| Compound | System | Functional | Remark | ΔG‡(TS2) with respect to the separated reactants for Ge–Si bond scission at 25 °C [kJ mol⁻¹] |
|---|---|---|---|---|
| NH3-assisted hydrolysis of the Ge–Si bond in the SiGe cluster model Ge(SiH3)2(OH)-SiH3 in aqueous solution | 3 additional explicit water molecules, 1 M etchant, associative mechanism | ωB97M-V/SMD//B3LYP-D4 | this method missed its lab check; no saddle was found, so a constrained structure stands in for it | 120.2 |